Computed values

T′-La2CuO4 in I4/mmm, +3.6% shear strain between [100] and [001]
functional: SCAN
DOS within ~0.2 eV of EF: 0.107 states/eV per atom

TaPd2Au in I4/mmm, No. 139
functional: WC
DOS within ~0.2 eV of EF: 0.603 states/eV per atom
average vF: 3.518 10⁵ m/s